[DFT (LDA)] polar orthorhombic (Pca21) Hf0.5Zr0.5O2 with Sr on 3.12% of the cation sites and compensating vacancies on 1.56% of the O sites, (111) film at +3% biaxial strain, one quasi-random Zr16Hf15SrO63 cell, uniform polarization reversal with the polar and spacer layers swapping roles (remark: not checked against measurements): energy of the reversed state relative to the start, with the dopants left in place = 8.8 meV per formula unit, spontaneous polarization (half the charge switched along c) = 43.9 μC/cm²
[HSE06 on r²SCAN geometries] amorphous indium gallium oxide with an atomic In:Ga ratio of 3:1, O atom (bonded to 2 In and 2 Ga; 3.80 Å from the defect) at interstitial H (charge -1; as H on metal; nearest metals In at 1.7 Å, In at 2.1 Å, In at 2.9 Å, Ga at 3.0 Å and In at 3.6 Å) (remark: such values missed their lab check; a learned potential made the glass; usually not the lowest form at this charge; includes a lasting rearrangement of the glass): quadrupole coupling C_Q of ¹⁷O = 3.12 MHz
[DFT (LDA)] Ca and Si co-doped wurtzite AlN (16.7% and 16.7% of cation sites, respectively), uniform switching path through layered-hexagonal, (0001) film, ε_biax = +1%, one quasirandom Al32Ca8Si8N48 cell (remark: the same calculation in r2SCAN+rVV10 missed its lab check; real films switch at far lower fields): intrinsic coercive field from the path's steepest slope (forward) = 35.1 MV/cm, intrinsic coercive field from the path's steepest slope (backward) = 36.1 MV/cm
[rev-vdW-DF2 on r²SCAN+rVV10 geometries] one cadmium atom on an unsupported 1T-phase SnS2 monolayer with one sulfur vacancy on the upper side (remark: the same calculation in r2SCAN+rVV10 missed its lab check; may not be converged): energy relative to the free atom (at the transition state for passing through) = 0.60 eV, energy relative to an adatom on the pristine sheet (at the transition state for passing through) = 0.64 eV
[DFT-HSE06] MgO (magnesium oxide), palladium interstitial, ground-state configuration along the migration path (remark: not checked against measurements): relaxation volume (charge 0) = 32.5 Å³
[DFT-r2SCAN] GaN (gallium nitride), pair made of an indium-on-gallium substitution and a gallium vacancy, net magnetization 2 μB (q = +1), 3 μB (q = 0) (remark: the same atoms are lower as another defect; may be a broken-symmetry spin state; the spin is unsure; such energies were too low in their lab check): vertical emission energy if radiative (electron capture at charge +1) = 2.05 eV, vertical photoionization energy (hole release from charge +1) = 0.31 eV
[rev-vdW-DF2] Rh(acac)(cod) adsorbed on Rh(111) precovered with 11.4 Al per nm², 1.57 nm² cell, acac: acetylacetonate, cod: 1,5-cyclooctadiene (remark: a bond is so stretched that an adsorbate may be little more than its pieces; the layer has a lower arrangement that the search missed; the search may have missed a lower arrangement of the layer): shortest bond from adsorbate Rh to surface Al = 2.43 Å, shortest bond from adsorbate O to surface Al = 1.77 Å, shortest bond from adsorbate C to surface Al = 2.09 Å, longest C-C bond length within the adsorbate = 1.54 Å, longest C-O bond length within the adsorbate = 1.50 Å, longest Rh-C bond length within the adsorbate = 2.36 Å
[HSE06 on r²SCAN geometries] amorphous gallium zinc oxide with an atomic Ga:Zn ratio of 1:2, O atom (bonded to 4 Zn at 1.93 to 2.03 Å), quenched sample no. 5, free of defects (remark: such values missed their lab check; a learned potential made the glass): quadrupole coupling C_Q of ¹⁷O = 1.85 MHz
[DD-PBE0 on HSE06 geometries] β-Ga2O3 (space group C2/m), Sn on Ga's site next to Zn on Ga's site, charge +1, spin 1/2, on the Ga site with 4 O at a mean 1.84 Å and the Ga site with 6 O at a mean 2.00 Å, about Cs symmetry, nucleus: Ga with 6 O at 1.88 to 2.10 Å, 4.36 Å from the atom with the most spin, mean of 2 alike (remark: the isotropic part lacks core polarization): isotropic ⁶⁹Ga hyperfine coupling a = -3.37 MHz, axial ⁶⁹Ga hyperfine coupling b (A∥ = a + 2b) = 0.26 MHz
[B3LYP-D4/C-PCM] second transition state in the aqueous cleavage of the Si-O bond of Si(OH)F2-OH by water, 3 further explicit waters, in pure water, associative path; at this point: H transfer: Si-O distance (bond to the leaving group) = 1.673 Å, magnitude of the imaginary frequency = 538 cm-1
[DFT-HSE06] Si2N2O (space group Cmc21), B on Si's site next to O on N's site, charge +1, spin 1/2, about C1 symmetry, nucleus: Si with 1 O at 1.61 Å and 3 N at 1.70 to 1.84 Å, 1.84 Å from the atom with the most spin (remark: the isotropic part lacks core polarization): isotropic ²⁹Si hyperfine coupling a = 23.8 MHz, axial ²⁹Si hyperfine coupling b (A∥ = a + 2b) = 0.33 MHz
[HSE06-D3(BJ)//r²SCAN+rVV10] fluorinated monoclinic ZrO2(-111), with 18.0 F per nm², etch step HCl(g) → Cl (on 1 Zr) + H (on 1 O), with the surface's Zr-F, Zr-F and Zr-F formed, and F-Zr, Zr-F and Zr-F parted (HCl splitting its H-Cl bond, starting over Zr and O), 1.33 nm² cell (remark: the surface is metastable, as it has a lower form): calculated gap of the thin slab with its surface states (before the step) = 5.85 eV, highest occupied level of the slab (before the step, relative to vacuum) = -10.50 eV, lowest unoccupied level of the slab (before the step, relative to vacuum) = -4.65 eV, calculated gap of the thin slab with its surface states (with the products adsorbed) = 4.73 eV
[DFT-HSE06] GaAs (gallium arsenide), arsenic self-interstitial, spin state with total moment 1 μB for defect charge 0 and 0 μB for defect charge -1, metastable form of the defect at charge 0: mass-weighted displacement ΔQ between the charge states (0/-1) = 7.52 amu^½ Å, largest displacement of an atom between the charge states (0/-1) = 0.34 Å
[DFT-HSE06] ZnO (zinc oxide), phosphorus-on-oxygen substitution, spin state with total moment 0 μB for defect charge +5 and 1 μB for defect charge +4, metastable form of the defect at charge +5 (remark: it has rearranged away from the named sites; the same atoms are lower as another defect; one charge is never the lowest (negative U); an unsure charge correction): transition level above valence band (+5/+4) = 1.18 eV, transition level below conduction band (+5/+4) = 1.36 eV
[CCSD(T) with measured sublimation enthalpies] the reaction Ru(Me-amd)2(CO)2(g) + chd(g) → Ru(s) + cyclo[CH2CH2CH2CH2CHCH](g) + 2 CH3NC(CH3)NCH2(g) + 2 CO(g), Me-amd: N,N'-dimethylacetamidinate, chd: 1,3-cyclohexadiene: reaction enthalpy at 298 K = 2.32 eV
[LAK on r²SCAN geometries] amorphous indium gallium oxide with an atomic In:Ga ratio of 1:2, hydroxyl's H at interstitial H (charge -1; with two electrons trapped on metals) (remark: such values missed their lab check, which had only other elements; a learned potential made the glass; some sites may ionize in a larger cell; some sites aren't minima in HSE06; most sites include a lasting rearrangement of the glass; most sites are probably less stable than at charge +1): size of the quadrupole coupling C_Q of ²H (mean over 33 sites) = 0.232 MHz, size of the quadrupole coupling C_Q of ²H (lowest of 33 sites) = 0.054 MHz, size of the quadrupole coupling C_Q of ²H (highest of 33 sites) = 0.293 MHz, scatter (1σ) of the size of the quadrupole coupling C_Q of ²H (over 33 sites) = 0.049 MHz, size of the quadrupole coupling C_Q of ²H (mean over the 6 sites where its O is bonded to 2 Ga) = 0.205 MHz, size of the quadrupole coupling C_Q of ²H (mean over the 4 sites where its O is bonded to 2 In) = 0.248 MHz
[DFT-r2SCAN] cubic SZn, silver-on-zinc substitution, in the q = -1 charge state (remark: such values missed their lab check, which had only other elements): initial-state S 2p binding-energy shift from the perfect crystal (mean over 4 atoms 2.5 Å from the defect's centre) = -0.83 eV, initial-state Zn 2p binding-energy shift from the perfect crystal (mean over 12 atoms 3.8 Å from the defect's centre) = -0.46 eV
[DFT-r2SCAN] Cu2O (space group Pn-3m), Cl on O's site next to interstitial H, charge 0, C1 symmetry, local vibrational mode: the highest of 3, mainly a stretch of Cu-H (remark: the structure may be metastable in r2SCAN; may depend on the cell's size and k-points): harmonic wavenumber = 1559 cm-1, harmonic wavenumber (D in place of the defect's H) = 1110 cm-1
[G0W0@ωB97X-D3(BJ)//ωB97X-D3(BJ)] gaseous RuClBr2, name: dibromochlororuthenium (remark: not checked against measurements): binding energy of occupied level 19 (counted from the highest, with levels of like energy grouped) = 14.4 eV, binding energy of occupied level 20 (counted from the highest, with levels of like energy grouped) = 14.6 eV, binding energy of occupied level 21 (counted from the highest, with levels of like energy grouped) = 24.3 eV, binding energy of occupied level 22 (counted from the highest, with levels of like energy grouped) = 24.6 eV, binding energy of occupied level 23 (counted from the highest, with levels of like energy grouped) = 25.0 eV
[HSE06 on r²SCAN geometries] amorphous oxide with a metal composition of In:Ga:Zn = 4:2:3, Zn atom (bonded to 4 O; 2.98 Å from the defect) at an O vacancy holding one H (charge -1; as H on metal; the missing O was bonded to 1 In, 1 Ga and 1 Zn; nearest metals Ga at 1.8 Å, Zn at 2.5 Å, In at 2.6 Å, Zn at 3.0 Å and In at 3.5 Å) (remark: such values missed their lab check; a learned potential made the glass; it may ionize in a larger cell; metals trap two of the electrons, and in HSE06 such forms are almost never as stable as charge +1): quadrupole coupling C_Q of ⁶⁷Zn = 54.0 MHz
[harmonic transition-state theory on optB88-vdW//rev-vdW-DF2] bond scission of adsorbed BF3 that gives BF2* and F* on iridium (100) (remark: the same calculation in rev-vdW-DF2 missed its lab check on barriers): log10 of the forward rate constant in s⁻¹ (200 °C) = 4.4, log10 of the forward rate constant in s⁻¹ (300 °C) = 5.6, log10 of the forward rate constant in s⁻¹ (400 °C) = 6.5, log10 of the backward rate constant in s⁻¹ (300 °C, per site at unit coverages) = 10.6, log10 of the reaction probability per collision from the gas (300 °C) = -6.8
[rev-vdW-DF2] single C atom on CoAl(110) (Al/Co termination) with 14.3 preadsorbed Al per nm², periodic surface cell of 0.91 square nanometres (remark: this method missed its lab check on clean surfaces; the surface itself rearranges): formation energy (against CH4(g) and H2(g)) = 1.52 eV, change in adsorption energy from the clean surface (positive if weaker) = 0.05 eV
[DFT-r2SCAN] amorphous oxide with a metal composition of In:Ga:Zn = 3:2:1, O atom (bonded to 3 In and 1 Ga at 2.02 to 2.35 Å), quenched sample no. 5, free of defects (remark: such values missed their lab check; a learned potential made the glass; the sign means little, as η is near 1): quadrupole coupling C_Q of ¹⁷O = 3.13 MHz, field-gradient asymmetry η = 0.97
[a mean-field microkinetic model on RPBE//rev-vdW-DF2 (worse than guessing on published processes)] two-step tungsten thermal ALD on a W(110) substrate with a WCl6–AlH3(N(CH3)3) pulse sequence, doses: 10 Pa for 2 s then 100 Pa for 10 s, with 5 s purges (remark: this model missed its lab check; some by-products' volatility is assumed; saturation is unsure, as dense layers rebuild the surface; no growth of W; that may be false, as this functional puts deposition too far uphill; the co-reactant alone keeps depositing its own metal): net W growth per cycle (100 °C) = 0.00 atoms/nm²